Simulation summary

HSE06 predicts that a (010) slab of V5Si (vanadium silicide) (space group No. 65) (t_film = 18.3 Å) has an average DOS within approximately ±0.2 eV of the Fermi level of 0.554 states/eV per atom. r²SCAN gives V substituting for Mo (site 1 of 2) in LiAlMo2O8 (space group P-1) (1 in 8) a net spin magnetisation per cell of 1 μB and a maximum site-projected spin moment of 0.670 μB. HSE06 predicts that the (110) surface of LaYAgAl (space group F-43m) (10.4 Å film) (remark: doubtful: it includes the strain energy of another functional's geometry) has a surface energy σ of 0.96 J m⁻². AM05 predicts that palladium substituting for platinum in BaPtSi3 (barium platinum silicide) (space group No. 107) (1-in-5 replacement) (remark: doubtful: it includes the strain energy of another functional's geometry) has a substitution energy of 0.59 eV. PBEsol predicts that bismuth substituting for tantalum in rock salt TaC (1-in-27 replacement) has a substitution energy of 7.36 eV. PBEsol gives Mo substituting for Fe (site 1 of 4) in ScTi3Fe8 (space group R3m) (1 in 24) (remark: doubtful) an average DOS within approximately ±0.4 eV of the Fermi level of 1.063 states/eV per atom, a DOS spin polarization near E_F of -10.20 %, a net spin magnetisation per cell of 28.92 μB and a maximum site-projected spin moment of 1.664 μB. r²SCAN gives a (101) slab of intermetallic Rh2Co3 (space group No. 139) (t_film = 7.7 Å) an average DOS within approximately ±0.2 eV of the Fermi level of 1.107 states/eV per atom, a DOS spin polarization near E_F of -46.11 % and a maximum site-projected spin moment of 2.088 μB. rev-vdW-DF2 predicts that a two-dimensional structure of WSSe (space group No. 62) (number of layers: 3) has a directional harmonic mean hole mass ⟨1/m_h*⟩⁻¹ of 0.861 m₀.